| compound | symmetry | case | method | remark | result | measured |
|---|---|---|---|---|---|---|
| bare W(110) | - | reaction AlMe2(OiPr) → AlMe(OiPr)* + Me* (AlMe2(OiPr) = isopropoxodimethylaluminium) at a full inhibitor layer of (dimethylamino)trimethylsilane (bound by SiMe3(NMe2) → SiC5H14N* + ½ H2; 2.0 per nm²), 1.48 nm² cell | optB88-vdW//r2SCAN+rVV10 | not checked against measurements; from a constrained structure, not a true saddle; the top may be a constrained point on the way into the layer | transition-state energy relative to the separated reactants -0.01 eV; change in transition-state energy due to the inhibitor (inhibited − uninhibited, most favorable site on each) 2.53 eV | - |
| ferroelectric orthorhombic (Pca2_1) Hf₀.₅Zr₀.₅O₂(111) sandwiched between short-circuited Al(111) electrodes | - | 6 cation planes thick, ordered alloy, fcc Al strained to fit the film, abrupt single-domain model, polarization counted from cubic fluorite, at the interface that the polarization points away from | r2SCAN+rVV10 | not checked against measurements | areal number density of film O to electrode Al contacts 6.6 per nm²; shortest contact distance between film O and electrode Al atoms 1.81 angstrom; mean contact distance between the film's oxygen and the electrode's aluminum atoms 1.85 angstrom; areal number density of film Hf to electrode Al contacts 11.0 per nm²; shortest contact distance between film Hf and electrode Al atoms 3.32 angstrom; mean contact distance between the film's hafnium and the electrode's aluminum atoms 3.40 angstrom | - |
| freestanding ZrO₂ membrane with (101) faces and 8 cation layers, derived from the polar oIII polymorph (Pca2_1) | - | polar axis c, with 1 × (O²⁻ added on the positive face and O²⁻ taken off on the negative face) per 37 Å² cell | one-shot HSE06 on r2SCAN+rVV10 orbitals and geometries | this method missed its lab check; the k-mesh can miss a band edge | depth of the bulk valence band maximum below the vacuum level of the positive polar face 7.50 eV; IE from the bulk valence band edge (P⁻ face) 6.29 eV | - |
| a-InGaZnO₄ obtained at a quenching rate of 3 K ps⁻¹ | - | Ga atom (bonded to 4 O; 2.69 Å from the defect) at an O vacancy (charge +2; the missing O was bonded to 2 In, 1 Ga and 1 Zn; nearest metals In at 2.3 Å, Zn at 2.4 Å, In at 2.4 Å, Ga at 2.7 Å and Zn at 3.2 Å) | r2SCAN meta-GGA | not checked against measurements; a learned potential made the glass; without the cell's charged background, about 0.2 eV higher per unit of positive charge; with the core hole its sign may differ | initial-state Ga 1s core-level shift (CLS) from the mean Ga binding energy in the defect-free film 0.54 eV; Ga 1s binding energy shift without final-state effects, relative to the same atom in the absence of the defect 0.73 eV | - |
| Ba-for-Mo substitution in a freestanding 2H-phase MoS₂ monolayer | - | - | HSE06 hybrid DFT | the same atoms are lower as another defect; not checked against measurements | formation energy in the neutral charge state with bulk bcc Ba and bcc Mo as references 6.21 eV | - |
| isolated neutral Ni–I atom pair | - | lowest electronic state found, positive if the I end is positive | scalar-relativistic r2SCAN | - | permanent dipole moment (PDM) at R = 2.2 Å -3.46 D | - |
| amorphous In2O3 | - | In atom (bonded to 6 O; 3.93 Å from the defect) at interstitial H (charge +1; as a hydroxyl; nearest metals In at 2.5 Å, In at 2.5 Å, In at 2.6 Å, In at 2.7 Å and In at 2.8 Å) | r2SCAN meta-GGA | not checked against measurements; a learned potential made the glass; without the cell's charged background, about 0.2 eV higher per unit of positive charge; with the core hole its sign may differ | initial-state In 1s core-level shift (CLS) from the mean In binding energy in the defect-free film 0.10 eV; In 1s binding energy shift without final-state effects, relative to the same atom in the absence of the defect 0.04 eV | - |
| IrAl | Pm-3m | N trapped at a vacancy of Ir, N next to 4 Al and 1 Ir, including the vacancy's formation, N taken from NH3 with release of H2, removed Ir referred to the pure element | r2SCAN meta-GGA | not checked against measurements; the real crystal is probably full of vacancies, unlike this ideal one | E_sol (no ZPE) 2.52 eV; dissolution energy including zero-point vibrational energy 2.10 eV | - |
| CHC* → C2* + H* on N/Ti-terminated TiN(100) | - | - | optB88-vdW//rev-vdW-DF2 | the same calculation in rev-vdW-DF2 missed its lab check | energy barrier for the surface reaction from the adsorbed initial state 2.15 eV | - |
| B4 ZnO | - | substitutional Cu impurity at the Zn site paired with the Zn vacancy (Cu_{Zn}–V_{Zn}), charge 0, spin 3/2, about C1 symmetry, nucleus: Cu with 4 O at 1.82 to 1.94 Å, part of the defect and with the most spin | HSE06 hybrid DFT | not checked against measurements; sensitive to the k-mesh; rough, as it's sensitive to the k-mesh | ⁶³Cu quadrupole coupling constant CQ 68.2 MHz; asymmetry parameter η 0.63 | - |
| dicobalt hexacarbonyl tert-butylacetylene adsorbed on bare α-quartz SiO2(0001), closed by siloxane bridges | - | coverage 0.70 per nm², intact | HSE06-D3//r2SCAN+rVV10 | not checked against measurements | E_ads (negative for stable adsorption) -0.89 eV | - |
| clean Si(001)-2×1 | - | band of the scissor of SiH2 bonded to C and Si (mixed with the antisymmetric deformation of SiH3 bonded to Si; one mode per cell) at the reacting site after the step Si2H6(g) → Si2H5* + H* (at the two atoms of one dimer (bare Si and bare C)), 2.4 nm² cell | r2SCAN+rVV10 | not checked against measurements; this method's intensities are noisy on Si and Ge, and weak ones by twofold or more; the product may have lower forms | integrated IR absorption intensity per cell, polarised along the surface normal 1.1 km/mol | - |
| cubic cobalt silicide (CoSi) | P2₁3 | (2 0 1) facet, outer planes as cut: Co/Co/Si/Si at depths of 0.0/0.2/0.3/0.6 Å | RPBE//rev-vdW-DF2 | not checked against measurements | work function φ 4.3 eV | CoSi (P213): work function 4.87 eV (polycrystal) |
| hexagonal Ru | P6₃/mmc | freestanding [101̄0]-oriented nanowire, 0.86 nm in diameter,, 20 atoms per repeat | r2SCAN meta-GGA | magnetic here, unlike the bulk, perhaps spuriously; functionals differ widely on its moments; a lower magnetic state may have been missed | largest local magnetic moment on any atom 1.08 μB; minimum local magnetic moment (negative if antiparallel to the largest) -0.01 μB; summed site magnetic moments Σm_i per 20-atom cell 7.38 μB | - |
| breakup of free Hf(NH₂)₂⁺ into the NH₂⁺ fragment ion and its neutral partner Hf(NH₂) | - | - | ωB97M-V//ωB97X-D3(BJ) | not checked against measurements | ΔE_diss(0 K) 9.17 eV | - |
| amorphous In-Ga-Zn-O (In:Ga:Zn = 1:2:1) | - | O atom (bonded to 4 Zn at 1.85 to 2.00 Å), defect-free, quenched sample 4 | LAK on r2SCAN geometries | such values missed their lab check; a learned potential made the glass | nuclear quadrupole coupling constant C_Q of ¹⁷O -1.91 MHz | - |